Computed values

(100) Bi$_2$PbS$_4$ surface in #62 | r2SCAN+rVV10 | IP 5.3 eV
(20$\bar{1}$) Ge$_3$As$_2$P surface in #12 | r2SCAN | IP 5.4 eV
(103) MgBaTe$_2$ surface in #62 | r2SCAN | IP 4.8 eV
Ca$_2$SiS$_4$ (calcium thiosilicate) in #62, (121) face | r2SCAN+rVV10 | IP 5.6 eV
scheelite-type YAsO4 in I41/a, (001) surface | r2SCAN+rVV10 | IP 7.7 eV
(100) CuNa$_2$P surface in #63 | r2SCAN+rVV10 | IP 2.4 eV
cubic Cl6H8N2Pt (111) in Fm-3m, No. 225 | r2SCAN+rVV10 | IP 7.0 eV
(100) perovskite barium zirconium sulfide surface | r2SCAN+rVV10 | IP 6.2 eV
(100) InYN$_2$ surface in #33 | r2SCAN | IP 3.9 eV
(100) Mo$_2$TmNaO$_8$ surface in #126 | r2SCAN (remark: 4f levels left out) | IP 8.1 eV
(010) CdCu$_2$GeTe$_2$S$_2$ surface in #31 | r2SCAN | IP 5.1 eV
(10$\bar{1}$1) Mg$_2$BaP$_2$ surface in #164 | r2SCAN+rVV10 | IP 3.8 eV
(01$\bar{1}$2) α-copper gallium oxide surface | r2SCAN | IP 4.9 eV
rock-salt SrTe in Fm-3m, (100) surface | r2SCAN | IP 4.7 eV
(010) wolframite-type manganese molybdate surface in #13 | r2SCAN+U+rVV10 | IP 6.0 eV
(10$\bar{1}$0) wurtzite aluminum nitride surface in #186 | r2SCAN | IP 5.8 eV; vs observed: AlN (P63mc): ionisation energy 9.5 eV (air-exposed epitaxial film, unchanged after sputter and anneal, synchrotron ARUPS)